{"formula": "Cd4SnS5", "sg": "I4/mmm", "xc": "MACE-MPA-0 (machine-learned potential)", "shear modulus (Hill average) [GPa]": 26.54, "Young's modulus (Hill average) [GPa]": 69.99, "elastic constant C11 [GPa]": 98.02, "elastic constant C12 [GPa]": 49.30, "elastic constant C13 [GPa]": 45.22, "elastic constant C33 [GPa]": 102.5}
{"formula": "RuBi4Br2", "sg": "I4/m", "xc": "rev-vdW-DF2", "remark": "doubtful: the cell's symmetry or starting geometry may have kept it from a lower structure", "electron effective mass [electron masses]": 0.52}
{"formula": "Sc6RuTe2", "sg": "P-62m", "xc": "DFT-HSE06", "calculated band gap [eV]": 0.00}
{"formula": "Zr3Te2Se", "sg": "C2/m", "xc": "rev-vdW-DF2", "volume [Å³ per atom]": 23.5}